Task: estimate the TM result for germanium substituting for carbon in tungsten molybdenum carbide WMo2C3 (space group P-62m, no. 189) (1 in 18).
Answer: density of states within about 0.4 eV of the Fermi level 0.234 states/eV per atom

Q: What does r²SCAN+rVV10 give for bismuth substituting for antimony in francium lead antimonide FrPbSb (space group C2/m, no. 12) (1 in 12)?
A: The density of states within about 0.4 eV of the Fermi level is 0.186 states/eV per atom.

Q: What does HSE give for manganese substituting for cobalt (site 7 of 7) in Fe5Co7 intermetallic (space group P3m1, no. 156) (14.3% Mn) (remark: doubtful: the cells may be in different spin or electronic states, so their differences needn't come from the stated change)?
A: The density of states within about 0.4 eV of the Fermi level is 0.477 states/eV per atom and the spin polarisation near the Fermi level is -54.77 %.

Q: What does LDA give for platinum substituting for iron in Heusler FeCo2Si (25% Pt)?
A: The density of states within about 0.4 eV of the Fermi level is 1.001 states/eV per atom, the spin polarisation near the Fermi level is -54.91 %, the net spin moment of the cell is 16.71 μB and the largest spin moment on one atom is 2.585 μB.

Q: What does r²SCAN give for a neutral zirconium-site vacancy in zirconium cobalt platinum silicide Zr2CoPt3Si4 (space group P-4m2, no. 115) (40-atom cell)?
A: The density of states within about 0.4 eV of the Fermi level is 0.308 states/eV per atom and the largest spin moment on one atom is 0.384 μB.

Task: estimate the HSE12s result for the niobium iridium silicide Nb2IrSi2 (space group C2/m, no. 12).
Answer: density of states within about 0.4 eV of the Fermi level 0.343 states/eV per atom

Q: What does rMS-RPBEl give for the hafnium tantalum niobium nitride HfTaNb4N6 (space group P-6m2, no. 187)?
A: The density of states within about 0.4 eV of the Fermi level is 0.235 states/eV per atom.

Q: What does r²SCAN give for Se substituting for P in Ni8In2P (space group P4/mmm) (1 in 4)?
A: The density of states within about 0.4 eV of the Fermi level is 0.768 states/eV per atom.

Q: What does LDA give for the barium copper oxide Ba2CuO3 (space group Immm, no. 71)?
A: The density of states within about 0.4 eV of the Fermi level is 0.128 states/eV per atom.

Task: estimate the r²SCAN result for a neutral silicon-site vacancy (next to 6 Ni and 3 Ti) in titanium nickel silicide TiNiSi (space group P-62m, no. 189) (27-atom cell) (remark: doubtful: the average over energy may be far from the value at the Fermi level itself, and can even change the other way).
Answer: density of states within about 0.4 eV of the Fermi level 0.632 states/eV per atom

Task: estimate the r²SCAN result for Pt8Au intermetallic (space group I4/mmm, no. 139).
Answer: density of states within about 0.4 eV of the Fermi level 1.415 states/eV per atom

Q: What does OFR2 give for the platinum gold tin antimonide PtAu11Sn12Sb12 (space group R3, no. 146)?
A: The density of states within about 0.4 eV of the Fermi level is 0.484 states/eV per atom.

Q: What does HSE06+D3(BJ) give for As substituting for Te (site 5 of 7) in HfZr3SeTe7 (space group Pm) (1 in 14)?
A: The density of states within about 0.4 eV of the Fermi level is 0.168 states/eV per atom.

Q: What does GGA-PBEsol give for lead substituting for aluminum (8-fold site) in HfNi4Al3 intermetallic (space group R-3m, no. 166) (1 in 12)?
A: The density of states within about 0.4 eV of the Fermi level is 0.515 states/eV per atom.

Q: What does r²SCAN+SOC give for the magnesium iridium copper boride Mg2Ir5CuB2 (space group P4/mbm, no. 127) (remark: doubtful)?
A: The density of states within about 0.4 eV of the Fermi level is 0.487 states/eV per atom.

Task: estimate the r²SCAN result for Cd substituting for Sb (site 3 of 3) in La4Ni3Sb8 (space group Fmm2) (1 in 16).
Answer: density of states within about 0.4 eV of the Fermi level 0.549 states/eV per atom